Simulation summary

ordered Hf$_{0.5}$Zr$_{0.5}$O$_{2}$ in P-4m2, neutral Zr vacancy (VZr), 24-atom cell, from the pure elements | MACE-MPA-0 (machine-learned potential) | E$_{form}$: 15.64 eV
GaAlN2 in P3m1, Pb substituting for Al (site 2 of 2), 1 in 8 | DFT (PBEsol) | theoretical widest band gap in the vicinity of the Fermi level: 1.528 eV | theoretical HOMO-LUMO energy gap ΔE$_{HL}$: 0.000 eV
ordered In$_{0.75}$Al$_{0.25}$As in R3m, neutral In vacancy (VIn) (site 2 of 3), 32-atom cell | DFT (PBE) | average outward displacement of the defect's nearest neighbors: -0.288 Å | greatest distance moved by any host atom: 0.370 Å
Zr$_{3}$Ge$_{3}$N$_{8}$ in R3, substitutional O impurity at the N site (ON) (next to 3 Ge), 1 in 16 | SevenNet-0 (machine-learned potential) | substitution energy: -2.05 eV
CsCl-type CsBr in Pm-3m | r2SCAN meta-GGA | aggregate compressional wave velocity V$_{P}$: 2.540 km s⁻¹ | transverse wave speed c$_{T}$ in a polycrystalline solid: 1.471 km s⁻¹ | Θ$_{D}$ (elastic): 141.6 K [measured: longitudinal speed of sound = 2.464 km/s (CsCl structure, polycrystal, derived from elastic constants and density, VRH average), transverse speed of sound = 1.408 km/s (CsCl type, single crystal, 298 K, Hill average of single-crystal constants, ultrasonic pulse), Debye temperature = 144 K (calorimetric, approximate high-temperature limit)]
Sn$_{2}$SiGeO$_{8}$ in Imm2 | MS2 (remark: doubtful: it includes the strain energy of another functional's geometry) | E$_{form}$: -1.89 eV per atom
rutile TiO2 in P42/mnm, (100) surface, 9.2 Å film | PBE+U | electron affinity (EA): 4.73 eV [measured: TiO2 (rutile, P42/mnm): electron affinity = 4 eV (single crystal, derived from Au barrier height, assuming effective mass 9 m0, Au Schottky barrier)]
ordered W$_{0.5}$Mo$_{0.5}$O$_{2}$ in Cm, nanosheet, 2 layers | DFT (PBE) | ionisation energy: 6.45 eV
wurtzite CdSe(10-10), 11.2 Å film | DFT (PBE) (remark: doubtful: it includes the strain energy of another functional's geometry) | surface energy per unit area: 0.24 J/m²
Si$_{3}$GeSn$_{2}$(100) in I-4m2, 4.1 Å film, hydrogen-capped | MACE-MPA-0 (machine-learned potential) | γ (relative to bulk and molecular H$_{2}$): 0.176 J/m²
Pb$_{3}$S$_{2}$Se in P-3m1 | DFT (PBE) | bulk modulus B$_{0}$: 51 GPa
AlB$_{3}$N$_{3}$P(010) in Cm, 4.2 Å film | DFT (PBEsol) | electron affinity (EA): 4.66 eV
Cs$_{2}$GeCl$_{6}$(111) in Fm-3m, 5.7 Å film | LAK | theoretical direct band gap: 3.187 eV
ZrTe$_{2}$ (zirconium telluride) in P-3m1 | r2SCAN meta-GGA | theoretical E$_{g}$: 0.00 eV
KMgAs (potassium magnesium arsenide) in Pmmn, substitutional Ag impurity at the Mg site (AgMg), under -3% of biaxial strain in the (100) plane (on the ordered crystal's own axes), 1 in 8 | DFT (PBE) | substitution energy: 1.71 eV
delta′-NbN | vdW-DF-cx | N(E) within ~0.2 eV of E$_{F}$: 0.206 states/eV per atom | avg. Fermi velocity v$_{F}$: 4.529 10⁵ m/s
MoCo3 in Pm-3m, (111) surface, 4.1 Å film | DFT (PBE) | N(E) within ~0.2 eV of E$_{F}$: 1.289 states/eV per atom | spin polarization ratio near the Fermi energy: -51.09 % | largest atomic spin magnetic moment: 0.816 Bohr magnetons
La$_{4}$BiSb (lanthanum bismuth antimonide) in I4mm, (100) facet, 9.4 Å film | DFT (PBE) | mean nearest-neighbor separation: 3.290 Å | film thickness (nucleus to nucleus): 7.598 Å | min. internuclear distance: 3.217 Å
Mg$_{2}$GeSiN$_{4}$ in Pc | DFT-LDA | electron effective mass m*: 0.30 mₑ
WSe2, neutral Se vacancy in a sheet, 36-atom cell, W-rich | DFT (PBEsol) | E$_{form}$: 1.94 eV
MgCr$_{2}$Se$_{4}$ (magnesium chromium selenide) in Fd-3m | DFT (PBEsol) | E$_{form}$: -0.68 eV per atom
SnGe$_{2}$Te$_{3}$ in Cm, neutral Ge vacancy (VGe) (site 1 of 2), 24-atom cell, from the pure elements | DFT-LDA (remark: doubtful: it includes the strain energy of another functional's geometry) | E$_{form}$: 0.69 eV
CuBiOTe in P4/nmm, neutral Bi-on-Te antisite, 32-atom cell | DFT (PBE) | average outward displacement of the defect's nearest neighbors: 0.019 Å | greatest distance moved by any host atom: 0.054 Å
GeSi$_{11}$ in P3m1, neutral Ge self-interstitial (Ge$_{i}$), 48-atom cell | DFT (PBE) | theoretical HOMO-LUMO energy gap ΔE$_{HL}$: 0.000 eV